compound; space group; system; functional; remark; result
boron arsenide (BAs); #216; oxygen on the arsenic sublattice at the As-core 30° Shockley partial dislocation, Burgers vector 1/6⟨112⟩, line along ⟨110⟩, glide plane (111), core structure: glide set, with its core atoms paired along the line, one defect per 13.5 Å of line; HSE06 on r2SCAN geometries; "the same calculation in r2SCAN missed its lab check in Si; includes the potential of a charged line, which depends on the cell; an electronic state is unsure"; "dislocation binding energy with the Fermi level at the middle of the band gap, positive if attractive, defect charge 0 in the bulk and -1 at the dislocation core 2.72 eV; Eb to the dislocation (q = -1, Eb > 0 attractive) 2.77 eV"
GaAs; F-43m; interstitial Zn at the Ga core of the perfect 60° dislocation, Burgers vector 1/2⟨110⟩, line along ⟨110⟩, glide plane (111), core structure: glide set, with a 5/7 ring and a single period, one defect per 16.0 Å of line; r2SCAN; "this method missed its lab check in Si; the core shifts or is rebuilt, so it depends on the defects' spacing"; "dislocation binding energy with the Fermi level at the middle of the band gap, positive if attractive, defect charge +2 in the bulk and 0 at the dislocation core 1.44 eV; Eb to the dislocation (q = 0, Eb > 0 attractive) 1.58 eV"